Na2Be2O3 (001) surface (P21/c, #14), 9.8 Å film | DFT-PBEsol | electron affinity χ 1.61 eV
Ge3Si (P63mc), (10-10) surface, 3.4 Å film, hydrogen-capped | DFT-HSE06 | electron affinity χ 2.81 eV
disilicon dinitride oxide, (110)-oriented film, about 9 Å thick | DFT-PBEsol | electron affinity χ 3.13 eV
Mo2S3Te, nanosheet | HSE06@PBE (remark: doubtful) | electron affinity χ 4.18 eV
rhombohedral LN (11-20) surface (R3c, #161), 10.3 Å film | DFT-PBEsol | electron affinity χ 3.88 eV [observed: LiNbO3 (R3c): electron affinity = 1.5 eV]
Mo2Te3S (Cm, #8), nanosheet, 1 layer | HSE06@PBE (remark: doubtful) | electron affinity χ 3.78 eV
alpha-gallium(III) oxide (0001) surface (R-3c, #167), 9.0 Å film | PBE+D4 | electron affinity χ 4.01 eV [observed: Ga2O3 (β): electron affinity = 4 eV (bulk)]
wurtzite indium(III) antimonide (10-10) surface, 11.9 Å film | DFT (LDA) | electron affinity χ 4.22 eV [observed: InSb (cubic, F-43m): electron affinity = 4.59 eV]
barium zincate (10-10) surface (P3121, #152), 6.8 Å film | DFT-PBEsol | electron affinity χ 2.28 eV
monoclinic hafnia (010) surface (P21/c, #14), 10.3 Å film | DFT-PBEsol | electron affinity χ 1.56 eV [observed: HfO2 (phase not stated): electron affinity = 2.7 eV]
yttrium orthoaluminate, (11-20)-oriented film, about 11 Å thick (on the ordered crystal's own axes), with S for the outermost O | HSE06@PBE | electron affinity χ 3.68 eV
zirconium oxysulfide (P3m1, #156), nanosheet, 2 layers | HSE06@PBE (remark: doubtful) | electron affinity χ 2.38 eV
MgZnHF3 (110) surface (Cmcm, #63), 4.5 Å film | DFT-PBEsol | electron affinity χ 2.11 eV
M'-type yttrium tantalate (010) surface, 10.8 Å film | HSE06@PBE | electron affinity χ 2.77 eV
Al2GaP2As (11-20) surface (P3m1, #156), 5.9 Å film | DFT-r2SCAN | electron affinity χ 5.00 eV
SnSSe (Cm, #8), nanosheet, 1 layer | PBEsol+D3(BJ) (remark: doubtful) | electron affinity χ 5.19 eV